Simulation summary

| Compound | Symmetry | Method | Result |
|---|---|---|---|
| Fr2AgCmCl6 | Fm-3m, #225 | r²SCAN+rVV10 | net magnetic moment 7 μB per formula unit; saturation magnetisation μ_0M_s 0.26 T |
| Th4Cm3O14 | C2/m | DFT (r2SCAN) | net magnetic moment 0.00 μB per formula unit |
| PdCm2O4 | Cmce | DFT (r2SCAN) | net magnetic moment 0.00 μB per formula unit |
| Cm2Tc2O7 | Fd-3m, #227 | DFT (r2SCAN) | net magnetic moment 0.00 μB per formula unit |
| FeCm4OS6 | P63mc | DFT (r2SCAN) | net magnetic moment 3 μB per formula unit; saturation magnetisation μ_0M_s 0.14 T |
| CsCm2Br6 | P-31m, #162 | r²SCAN+rVV10 | net magnetic moment 0.00 μB per formula unit |
| CaMnCmTiO6 | Pc, #7 | r²SCAN+U | net magnetic moment 3 μB per formula unit; saturation magnetisation μ_0M_s 0.30 T |
| Cm2CCl2 | P-3m1, #164 | r²SCAN+rVV10 | net magnetic moment 14 μB per formula unit; saturation magnetisation μ_0M_s 1.42 T; spin polarization at EF 100 % |
| Cs8CmO6 | P-1, #2 | r²SCAN+rVV10 | net magnetic moment 6 μB per formula unit; saturation magnetisation μ_0M_s 0.17 T |
| GdCo2CmO6 | Pmc21, #26 | r²SCAN+U | net magnetic moment 0.00 μB per formula unit |
| RhCmO3 | Pnma, #62 | DFT (r2SCAN) | net magnetic moment 0.00 μB per formula unit |
| Sr2NiCmO6 | Fm-3m | r²SCAN+U | net magnetic moment 6 μB per formula unit; saturation magnetisation μ_0M_s 0.53 T |
| NpCm2O6 | P-3m1, #164 | r²SCAN+U | net magnetic moment 15 μB per formula unit; saturation magnetisation μ_0M_s 1.46 T; spin polarization at EF 100 % |
| FrCmTe4 | P4/nbm | r²SCAN+rVV10 | net magnetic moment 0.00 μB per formula unit |
| YbFe4Cm3O12 | Pm | r²SCAN+U | net magnetic moment 6 μB per formula unit; saturation magnetisation μ_0M_s 0.30 T |
| Ra2LuCmO6 | Fm-3m, #225 | DFT (r2SCAN) | net magnetic moment 5 μB per formula unit; saturation magnetisation μ_0M_s 0.35 T; spin polarization at EF 100 % |
| Ra2CmTaO6 | Fm-3m | DFT (r2SCAN) | net magnetic moment 7 μB per formula unit; saturation magnetisation μ_0M_s 0.50 T |
| TlCmW2O8 | C2/c | DFT (r2SCAN) | net magnetic moment 0.00 μB per formula unit |
| Cm2PoS2 | P-3m1, #164 | r²SCAN+rVV10 | net magnetic moment 0.00 μB per formula unit |
| YbCmTe3 | Cmcm, #63 | r²SCAN+rVV10 | net magnetic moment 6.33 μB per formula unit; saturation magnetisation μ_0M_s 0.46 T; spin polarization at EF 65 % |
| Ce4CmO10 | I4/mmm | DFT (r2SCAN) | net magnetic moment 0.00 μB per formula unit |
| RbCmSiS4 | Pnma, #62 | r²SCAN+rVV10 | net magnetic moment 0.00 μB per formula unit |
| LiCmOSe | P4/nmm, #129 | DFT (r2SCAN) | net magnetic moment 0.00 μB per formula unit |
| Cu2CmO4 | I41/a, #88 | r²SCAN+U | net magnetic moment 0.00 μB per formula unit |